Calculated properties

PBEsol ΔSCF on r²SCAN+rVV10 geometries gives a C atom (in C10H29N4Ta; bonded to 3 H and N; one of 6 alike) of reacted Ta(NtBu)(NMe2)3 (turned into C10H29N4Ta (with H2 from the slab, on O)) on α-cristobalite SiO2(101) surface with 4.9 single silanol groups per nm² (adsorbed at an areal density of 0.61/nm²) (remark: not checked against measurements; other products may be lower) a core-level C 1s binding-energy shift (relative to C bonded to 3 H and N in gaseous Ta(NtBu)(NMe2)3) of 0.77 eV.
r²SCAN ΔSCF on r²SCAN+rVV10 geometries gives a C atom (bonded to 3 H and C; one of 2 alike) of intact adsorbed iPrOH on hydroxylated (-111) face of monoclinic-phase HfO2 bearing 2.3 terminal and 2.3 bridging OH groups per square nanometer (adsorbed at an areal density of 0.76/nm²) (remark: not checked against measurements) a core-level C 1s binding-energy shift (relative to C bonded to 3 H and C in gaseous iPrOH) of -0.54 eV, an initial-state part of the C 1s shift (relative to C bonded to 3 H and C in gaseous iPrOH) of 0.49 eV and a final-state (screening) part of the C 1s shift (relative to C bonded to 3 H and C in gaseous iPrOH) of -1.03 eV.
RPBE ΔSCF on r²SCAN+rVV10 geometries gives a C atom (in C8H10ORu; bonded to 3 H and C) of reacted RuCpEt(CO)2 (split into C8H10ORu (on Ru) and CO (on Ru)) on bare Ru(0001) (coverage 0.99 per nm²) (remark: not checked against measurements; other products may be lower) a core-level C 1s binding-energy shift (relative to C bonded to 3 H and C in gaseous RuCpEt(CO)2, after adding the adsorbate-free surface's work function) of -0.78 eV.
HSE06 ΔSCF on r²SCAN+rVV10 geometries predicts that a C atom (bonded to 3 H and In; one of 3 alike) of intact adsorbed InMe3 on amorphous Si3N4 slab terminated by NH2 (4.3 nm⁻²) and NH (4.3 nm⁻²) (adsorbed at an areal density of 0.86/nm²) (remark: not checked against measurements; one small patch, and a learned potential made the glass; the surface is metastable, as it has a lower form; at best metastable, as a reacted form is lower) has a C 1s core-electron binding energy shift (ΔCEBE) from C attached to 3 H and one In in gaseous Me3In of -2.02 eV.